According to DFT (r2SCAN), the (21-30) surface of NiCu2Sn3 (P63/mmc) (slab: large) has a r²SCAN adsorption energy of H of -0.38 eV, a r²SCAN adsorption energy of S of -1.12 eV and a difference in adsorption energies (H minus S) at the r²SCAN level of 0.74 eV. According to DFT (r2SCAN), a (001)-oriented surface of Mn₅Rh₄Au₄Sn intermetallic (P4/nmm) has a r²SCAN adsorption energy of H of 0.04 eV, a r²SCAN adsorption energy of O of 1.69 eV and a difference in adsorption energies (H minus O) at the r²SCAN level of -1.65 eV. At the DFT (r2SCAN) level, a (100)-oriented surface of rhodium iridium selenide Rh₅IrSe₈ (P2/m) (slab: large) shows a r²SCAN adsorption energy of H of -0.45 eV, a r²SCAN adsorption energy of S of -1.09 eV and a difference in adsorption energies (H minus S) at the r²SCAN level of 0.64 eV. At the DFT (r2SCAN) level, a (010)-oriented surface of Ta₅Mo₃AsSe₁₅ (Cm) (slab: large) shows a r²SCAN adsorption energy of H of -0.24 eV. At the DFT (r2SCAN) level, the (001) surface of MoAs2S (P-1) (slab: large) (remark: relaxed again to a volume 9% larger than its try's) shows a r²SCAN adsorption energy of H of 0.18 eV, an OH adsorption energy using the regularized-restored SCAN (r²SCAN) functional of 0.47 eV and a difference in adsorption energy (H minus OH) at the r2SCAN level of -0.28 eV. At the DFT (r2SCAN) level, a (0001)-oriented surface of NbIr₃Au₂ intermetallic (P3̄m1) (slab: large) shows a r²SCAN adsorption energy of H of 0.23 eV. At the DFT (r2SCAN) level, a (001)-oriented surface of Rh₂In₂Sn intermetallic (P2₁/m) (slab: large) shows a r²SCAN adsorption energy of H of -0.37 eV, a r²SCAN adsorption energy of S of -0.83 eV and a difference in adsorption energies (H minus S) at the r²SCAN level of 0.46 eV. According to DFT (r2SCAN), the (001) surface of Nb2MoAu2 (I4/mmm) (slab: large) has a r²SCAN adsorption energy of H of -0.17 eV, a r²SCAN adsorption energy of Cl of -1.14 eV and a difference in adsorption energies (H minus Cl) at the r²SCAN level of 0.97 eV.